{"formula": "ZnAlSbTe", "sg": "P3m1, #156", "xc": "HSE06", "calculated smallest direct gap [eV]": 1.49, "ρ [g cm⁻³]": 4.85, "energy relative to competing phases [meV per atom]": 13}
{"formula": "Sc₂SbTe", "sg": "P6₃/mmc, #194", "xc": "the Boltzmann equation for a metal (on r2SCAN's electron-phonon coupling, with PBEsol's spin-orbit correction)", "r2SCAN electron mean free path at 300 K, including any spin-orbit correction [nm]": 6.1, "phonon-limited electrical resistivity at 300 K [uOhm cm]": 34.37, "r2SCAN resistivity of a square wire of width 8 nm at 300 K, including any spin-orbit correction [uOhm cm]": 41.7, "Drude relaxation time at 300 K (r2SCAN, with any spin-orbit correction) [fs]": 14.1, "ρ_max/ρ_min over directions (r2SCAN, SOC-corrected where applicable)": 2.71, "r2SCAN electron-phonon resistivity at 300 K in the lowest-resistivity direction, including any SOC correction [uOhm cm]": 27.13}
{"formula": "Ti₆Zn₅In", "sg": "Immm, #71", "xc": "r2SCAN", "compression modulus [GPa]": 112}
{"formula": "LuMgAg", "sg": "P-62m, #189", "case": "(11-20) surface plane", "xc": "r2SCAN", "γ_surf [J/m²]": 1.1}
{"formula": "SrNi₂(PO₄)₂·2H₂O", "sg": "C2/m, #12", "xc": "r2SCAN, with a whole hole", "O K-edge XANES first-peak cross section (full core hole) [Mb]": 1.558, "position of the lowest-energy peak in the oxygen K-edge X-ray absorption spectrum calculated with a full 1s core hole [eV]": 537.18, "O K-edge E0 (first inflection, FCH) [eV]": 532.1, "energy of the strongest O K-edge peak (full core hole) [eV]": 537.2}
{"formula": "Ca2Ni6As5", "sg": "I4/mmm", "xc": "r2SCAN", "r2SCAN resistivity of a square wire of width 8 nm at 300 K, including any spin-orbit correction [uOhm cm]": 44.0, "Drude relaxation time at 300 K [fs]": 7.47, "ρph(77 K) from Ziman's formula (r2SCAN, with any SOC correction) [uOhm cm]": 7.91, "r2SCAN plasma frequency [eV]": 3.99, "r2SCAN phonon-limited temperature coefficient of resistivity α at 300 K with any correction for spin-orbit coupling [% per K]": 0.351, "ρ_max/ρ_min over directions (r2SCAN, SOC-corrected where applicable)": 1.93}
{"formula": "CsCl-type NdMg", "xc": "r2SCAN", "electrical resistivity at 300 K [uOhm cm]": 61}
{"formula": "Al₂Se₃", "sg": "R-3m, #166", "case": "(0001) surface plane", "xc": "r2SCAN+rVV10", "ionization potential (IP) [eV]": 6.5}
{"formula": "NaAlSe₂", "sg": "I4/mcm, #140", "xc": "B3LYP, of the electrons alone, at long wavelengths", "birefringence δ": 0.186, "refr. index": 2.172}
{"formula": "Lu₂O₃", "sg": "Ia-3, #206", "case": "(1 1 1) surface plane", "xc": "r2SCAN", "ionization potential (IP) [eV]": 5.7}
{"formula": "Ti₃O₄", "sg": "I4/mmm, #139", "case": "(1 0 0) surface plane", "xc": "r2SCAN", "γ_surf [J/m²]": 1.1}
{"formula": "CaAl₂P₂", "sg": "P6₃/mmc, #194", "xc": "G0W0@r2SCAN", "Nv*K* (holes, G_0W_0)": 1.8, "hole mass mh at the G_0W_0 level (min. over directions) [m_e]": 0.13, "G0W0 hole effective mass along the heaviest direction [m_e]": 0.85, "assured hole complexity factor (G0W0)": 1.8, "assured G0W0 hole DOS effective mass [m_e]": 0.44}